{"formula": "BaSrCu2Si4", "sg": "Amm2", "case": "1 + 1 superlattice", "xc": "r2SCAN", "energy of formation [eV/atom]": -0.33}
{"formula": "rhombohedral Zn2PtPdO4", "sg": "R-3m", "case": "periodic 2/2 multilayer", "xc": "MACE-MPA-0 (machine-learned potential)", "energy of formation [eV/atom]": -0.89}
{"formula": "NiAs-type ScTe", "sg": "P63/mmc", "xc": "PET-OMat-S (machine-learned potential)", "energy of formation [eV/atom]": -1.18}
{"formula": "orthorhombic PbAg2Se3", "sg": "Cmc2_1", "xc": "PBEsol", "energy of formation [eV/atom]": -0.07}
{"formula": "orthorhombic GaRbS2", "sg": "Ama2", "xc": "r2SCAN", "energy of formation [eV/atom]": -1.19}
{"formula": "D022 Ni3V", "xc": "PET-OMat-S (machine-learned potential)", "energy of formation [eV/atom]": -0.24}
{"formula": "monoclinic Ir5Cu5In2", "sg": "P2/m", "case": "periodic 1/1 multilayer", "xc": "PBEsol", "energy of formation [eV/atom]": 0.35}
{"formula": "Co2Cu2NiAg", "sg": "Cm", "case": "2 + 2 superlattice", "xc": "PBEsol", "energy of formation [eV/atom]": 0.18}
{"formula": "orthorhombic Mo3Ta", "sg": "Immm", "xc": "r2SCAN", "energy of formation [eV/atom]": -0.13}
{"formula": "trigonal ZnMnSr2O2Se2", "sg": "P3m1", "xc": "rSCAN", "remark": "doubtful: it includes the strain energy of another functional's geometry", "energy of formation [eV/atom]": -2.02}
{"formula": "VRh3", "sg": "Pm-3m", "xc": "HSE06", "remark": "doubtful: it includes the strain energy of another functional's geometry", "energy of formation [eV/atom]": -0.50}
{"formula": "tetragonal Pd2CaGeSi", "sg": "P4/nmm", "xc": "optB86b-vdW", "remark": "doubtful: it includes the strain energy of another functional's geometry", "energy of formation [eV/atom]": -0.74}